baddeleyite (ZrO$_2$), O-site S, 4e position (0.43, 0.17, 0.66), grown under conditions most conducive to this defect by r2SCAN with HSE06 band edges (remark: further charges may be stable) => defect formation enthalpy with the Fermi energy at midgap 2.10 eV
ZnCd$_4$S$_5$ (space group R3m, rhombohedral), missing S atom, Wyck. 3a, frac. coords. 0 0 0.45, most defect-favoring growth limit by r2SCAN with HSE06 band edges (remark: further charges may be stable) => defect formation enthalpy with the Fermi energy at midgap 0.74 eV
In$_3$AsP$_2$ (space group Cc, monoclinic), P-site Ge, Wyck. 4a, frac. coords. 0.38 0.25 0.63, most defect-favoring growth limit by r2SCAN+rVV10 with HSE06 band edges => defect formation enthalpy with the Fermi energy at midgap 0.66 eV
InHg$_2$CuS$_4$ (space group Pmn2$_1$, orthorhombic), Hg antisite on the In site, at the defect's most favorable μ limit by r2SCAN with HSE06 band edges => defect formation enthalpy with the Fermi energy at midgap 0.57 eV